First-principles data

According to HSE06, a W atom occupying a Hf lattice site adjacent to an Y atom occupying a Hf lattice site in m-HfO₂ (charge 0, spin 1/2, about C1 symmetry, nucleus: O with 1 W at 1.92 Å, 1 Hf at 2.10 Å and 1 Y at 2.34 Å, 1.92 Å from the atom with the most spin) has a smallest-magnitude principal value of the ¹⁷O hyperfine tensor of 6.71 MHz, a ¹⁷O principal hyperfine coupling constant (middle by magnitude) of 9.03 MHz, a largest-magnitude principal value of the ¹⁷O hyperfine tensor of -14.6 MHz and a core-polarisation term of the isotropic ¹⁷O HFCC of 3.58 MHz.